Calculated properties

Sr4SnSi3 (Pmm2) by DFT-r2SCAN -> mean interband ε2 from 800 to 2500 nm 8.2
Sc2IrGe2 (C2/m) by DFT-r2SCAN -> mean interband ε2 from 800 to 2500 nm 26
Hf5Si4 (P6_3/mcm) by DFT-r2SCAN -> mean interband ε2 from 800 to 2500 nm 28
Sc2HfRh3Ge3 (Amm2) by DFT-r2SCAN -> mean interband ε2 from 800 to 2500 nm 21
WPt6Ag (P4/mmm) by DFT-r2SCAN -> mean interband ε2 from 800 to 2500 nm 59
Sr3AlTi2O9 (P-3m1) by DFT-r2SCAN -> mean interband ε2 from 800 to 2500 nm 0.66
Sc4MgSb5 (Immm) by r²SCAN+rVV10 -> mean interband ε2 from 800 to 2500 nm 16
Sc3PtSi3 (C2/m) by DFT-r2SCAN -> mean interband ε2 from 800 to 2500 nm 32
NbRh5In4 (P4/mmm) by DFT-r2SCAN -> mean interband ε2 from 800 to 2500 nm 32
Pr2Pt3Si5 (Ibam) by DFT-r2SCAN -> mean interband ε2 from 800 to 2500 nm 32
RhRuSe4 (P2_1/c) by DFT-r2SCAN -> mean interband ε2 from 800 to 2500 nm 12
Ba4Pt3Zn (Pmm2) by DFT-r2SCAN -> mean interband ε2 from 800 to 2500 nm 15
Mg3AgZn8 (R3m) by DFT-r2SCAN -> mean interband ε2 from 800 to 2500 nm 55
Hf2FeIr (P4/mmm) by DFT-r2SCAN -> mean interband ε2 from 800 to 2500 nm 27
Pd3Ge (I4/mcm) by DFT-r2SCAN -> mean interband ε2 from 800 to 2500 nm 49
Pt6SnSb (P4/mmm) by DFT-r2SCAN -> mean interband ε2 from 800 to 2500 nm 17
Ti3CoIr2 (P4/mmm) by DFT-r2SCAN -> mean interband ε2 from 800 to 2500 nm 31
LaIrSn (Pnma) by DFT-r2SCAN -> mean interband ε2 from 800 to 2500 nm 38
LaTeS (P4/nmm) by r²SCAN+rVV10 -> mean interband ε2 from 800 to 2500 nm 2.2
Mg4Ag5 (P6_3/mcm) by DFT-r2SCAN -> mean interband ε2 from 800 to 2500 nm 30
ErVB4 (Pbam) by DFT-r2SCAN -> mean interband ε2 from 800 to 2500 nm 27
LaIn2S4 (Cmcm) by DFT-r2SCAN -> mean interband ε2 from 800 to 2500 nm 5.1
ZrRu5Ga4 (P4/mmm) by DFT-r2SCAN -> mean interband ε2 from 800 to 2500 nm 18
Rh2PtAl (Cmmm) by DFT-r2SCAN -> mean interband ε2 from 800 to 2500 nm 44
SrMgGe3 (Cmcm) by DFT-r2SCAN -> mean interband ε2 from 800 to 2500 nm 20
EuYbSn (P6_3/mmc) by DFT-r2SCAN -> mean interband ε2 from 800 to 2500 nm 20
Fe5Ni4 (I4/mmm) by DFT-r2SCAN -> mean interband ε2 from 800 to 2500 nm 29
copper germanium selenide (P31m) by DFT-r2SCAN -> mean interband ε2 from 800 to 2500 nm 8.5
BaRh2B2 (Fddd) by DFT-r2SCAN -> mean interband ε2 from 800 to 2500 nm 21
BaIn2Si2 (Cmcm) by DFT-r2SCAN -> mean interband ε2 from 800 to 2500 nm 11
La3Pt2Ga9 (Immm) by DFT-r2SCAN -> mean interband ε2 from 800 to 2500 nm 38
MgNbCo2 (P4/mmm) by DFT-r2SCAN -> mean interband ε2 from 800 to 2500 nm 23